* trigonal As4 Ca1 Mg5 [P-3m1], -1.5% biaxial strain parallel to (10-10): r2SCAN-L strain energy per atom 2.679 meV per atom, mean in-plane stress σ_∥ (positive = tensile) -1.624 GPa
* zinc-blende MgSe, +1.2% biaxial strain parallel to (001): r2SCAN strain energy per atom 1.064 meV per atom, mean in-plane stress σ_∥ (positive = tensile) 0.545 GPa
* rhombohedral ordered InP₀.₅As₀.₅ [R3m], +1% biaxial strain parallel to (0001): r2SCAN strain energy per atom 2.205 meV per atom, mean in-plane stress σ_∥ (positive = tensile) 1.284 GPa
* rhombohedral B2 P1 Sb1 [R3m], +1.5% biaxial strain parallel to (11-20): PET-OMat-S (machine-learned potential) strain energy per atom 6.086 meV per atom, mean in-plane stress σ_∥ (positive = tensile) 4.256 GPa
* orthorhombic Cd1 P2 [Pna2₁], -2.4% biaxial strain parallel to (001): r2SCAN strain energy per atom 8.831 meV per atom, mean in-plane stress σ_∥ (positive = tensile) -2.559 GPa
* monoclinic Br3 Pb1 [C2/m], sheared by +2.25% between the [100] and [010] axes: rev-vdW-DF2 strain energy per atom 0.722 meV per atom, τ 0.233 GPa
* MoRu4Co [R3], +0.8% biaxial strain in the (0001) plane: PET-OMat-S (machine-learned potential) strain energy per atom 2.796 meV per atom, mean in-plane stress σ_∥ (positive = tensile) 3.978 GPa
* InGaAl3N5 [R3m], +3% biaxial strain in the (0001) plane, other dimensions held: PET-OMAD-S (machine-learned potential) strain energy per atom 26.14 meV per atom, mean in-plane stress σ_∥ (positive = tensile) 11.29 GPa
* Sn2GeSi2 [R-3m], +0.8% biaxial strain in the (0001) plane: PET-MAD-S 1.6 (machine-learned potential) strain energy per atom 1.121 meV per atom, mean in-plane stress σ_∥ (positive = tensile) 0.879 GPa
* rhombohedral Ta4 Ti1 [R-3m], -3.6% biaxial strain parallel to (0001): EAM (force field) strain energy per atom 45.62 meV per atom, mean in-plane stress σ_∥ (positive = tensile) -11.47 GPa
* Ga3AlN4 [Amm2], +3% uniaxial strain along [001]: r2SCAN strain energy per atom 5.650 meV per atom, uniaxial normal stress (compression negative) 5.789 GPa
* monoclinic wolframite ScNbO₄, +1% biaxial strain parallel to (001): PBEsol strain energy per atom 2.051 meV per atom, mean in-plane stress σ_∥ (positive = tensile) 2.811 GPa
* trigonal Cs1 F6 Hg1 Y1 [P312], +2% axial strain along [0001] at fixed cross-section: PBEsol strain energy per atom 0.532 meV per atom, uniaxial normal stress (compression negative) 0.379 GPa
* rhombohedral LaFeO₃ [R-3c], -2.4% biaxial strain parallel to (0001): MACE-MPA-0 (machine-learned potential) strain energy per atom 15.96 meV per atom, mean in-plane stress σ_∥ (positive = tensile) -8.541 GPa
* tetragonal Al2 As1 Ga1 P2 [I-4m2], +3% uniaxial strain parallel to [110]: PBEsol+D3 strain energy per atom 4.867 meV per atom, uniaxial normal stress (compression negative) 2.570 GPa
* orthorhombic C1 Si7 [Pmm2], -0.8% uniaxial strain parallel to [100]: HSE03 strain energy per atom 0.677 meV per atom, uniaxial normal stress (compression negative) -1.548 GPa
* 2H-WS2 [P63/mmc], +1.5% uniaxial strain along [11-20]: r2SCAN+D3(BJ) strain energy per atom 2.870 meV per atom, uniaxial normal stress (compression negative) 3.437 GPa
* tetragonal As2 B3 Sb1 [I-4m2], -2% biaxial strain parallel to (001): WC strain energy per atom 10.88 meV per atom, mean in-plane stress σ_∥ (positive = tensile) -5.861 GPa
* orthorhombic Cd1 Cu2 Ru2 Zn3 [Fmmm], -1% biaxial strain parallel to (001): SevenNet-0 (machine-learned potential) (remark: doubtful: it relaxed to a cell whose proportions differ from the given one's by over 8%) strain energy per atom 1.359 meV per atom, mean in-plane stress σ_∥ (positive = tensile) -1.593 GPa
* CsBrF2 [R-3m], -1.5% biaxial strain in the (0001) plane: vdW-DF-C09 strain energy per atom 1.351 meV per atom, mean in-plane stress σ_∥ (positive = tensile) -0.690 GPa
* rhombohedral B2 Ba1 Ge1 O6 [R-3], -0.75% uniaxial strain parallel to [0001]: MACE-MPA-0 (machine-learned potential) strain energy per atom 0.144 meV per atom, uniaxial normal stress (compression negative) -0.506 GPa
* rhombohedral Al1 Mg2 Zn3 [R-3m], -1.6% biaxial strain parallel to (0001): r2SCAN (remark: doubtful) strain energy per atom 3.141 meV per atom
* LaYO3 [P3m1], -1.5% biaxial strain in the (0001) plane: r2SCAN strain energy per atom 5.957 meV per atom, mean in-plane stress σ_∥ (positive = tensile) -4.170 GPa
* orthorhombic In2 Rh1 Y1 [Cmcm], +0.8% biaxial strain parallel to (100): CHGNet 0.3.0 (machine-learned potential) strain energy per atom 0.248 meV per atom, mean in-plane stress σ_∥ (positive = tensile) 0.212 GPa
* rhombohedral C1 Mg1 N2 [R-3m], sheared by +1.5% between the [11-20] and [1-100] axes: PET-OMat-S (machine-learned potential) strain energy per atom 0.373 meV per atom, τ 0.718 GPa
* trigonal Cl6 Cs2 In1 Li1 [P-3m1], -0.75% uniaxial strain parallel to [1-100]: r2SCAN strain energy per atom 0.135 meV per atom, uniaxial normal stress (compression negative) -0.198 GPa
* AlB2-type YSi₂, +3.6% axial strain along [1-100] at fixed cross-section: HISS (remark: doubtful) strain energy per atom 5.615 meV per atom
* Cs2Sr2PBi [P4mm], -1.5% biaxial strain in the (100) plane: PBEsol strain energy per atom 2.397 meV per atom, mean in-plane stress σ_∥ (positive = tensile) -0.610 GPa
* BaTaNbO6 [Cm], +1.5% uniaxial strain along [001], other dimensions held: r2SCAN strain energy per atom 1.464 meV per atom, uniaxial normal stress (compression negative) 1.930 GPa
* rhombohedral Hf2 Ir1 Mn3 [R-3m], -3% biaxial strain parallel to (11-20): HSE06 (remark: not the ground state; doubtful) strain energy per atom 29.90 meV per atom, mean in-plane stress σ_∥ (positive = tensile) -9.972 GPa
* rhombohedral Cs2 H9 Mg3 Rb1 [R-3m], -3% uniaxial strain parallel to [11-20]: r2SCAN strain energy per atom 2.252 meV per atom, uniaxial normal stress (compression negative) -1.518 GPa
* rhombohedral Cl1 H6 I1 O2 [R3m], -1% biaxial strain parallel to (0001): PET-MAD-S 1.6+D3(BJ) (machine-learned potential) strain energy per atom 0.296 meV per atom, mean in-plane stress σ_∥ (positive = tensile) -0.341 GPa